{"formula": "hydroxylated (101) face of α-cristobalite (SiO2) bearing 4.9 Q³ silanols per nm²", "case": "etch step (*O)3Si(OH) + H2O(g) → (*O)2Si(OH)2 + *OH (H2O breaking the Si-O back bond, with a neighbouring group of the surface as the proton's relay), 1.63 nm² cell", "xc": "transition-state theory on rev-vdW-DF2//r2SCAN+rVV10", "remark": "r2SCAN+rVV10 missed its lab check on barriers; a higher saddle may lie on the way; a lower path may exist", "decadic logarithm of the barrier-crossing frequency per vacant site in s⁻¹ from the gas at 1 Torr and 25 °C": -25.1, "decadic logarithm of the barrier-crossing frequency per vacant site in s⁻¹ from the gas at 1 Torr and 250 °C": -13.9, "decadic logarithm of the barrier-crossing frequency per vacant site in s⁻¹ from the gas at 1 Torr and 600 °C": -7.8, "common logarithm of the rate coefficient in s⁻¹ for crossing the barrier from the adsorbed state at 25 °C": -24.7, "common logarithm of the rate coefficient in s⁻¹ for crossing the barrier from the adsorbed state at 250 °C": -9.0, "common logarithm of the rate coefficient in s⁻¹ for crossing the barrier from the adsorbed state at 600 °C": -0.8}
{"formula": "clean Si(001)-2×1", "case": "reaction SiH4(g) → SiH3* + H* (dissociative adsorption) at the two atoms of one dimer (bare Si and bare Si), 2.36 nm² cell", "xc": "transition-state theory on RPBE//r2SCAN+rVV10", "remark": "r2SCAN+rVV10 missed its lab check on barriers", "log10 of the number of barrier crossings per second per free site from the gas at 1 Torr, 400 °C": 0.2, "log10 of the number of barrier crossings per second per free site from the gas at 1 Torr, 600 °C": 0.9, "log10 of the number of barrier crossings per second per free site from the gas at 1 Torr, 800 °C": 1.3, "log10 of the number of barrier crossings per second per free site from the gas at 1 Torr, 1000 °C": 1.7}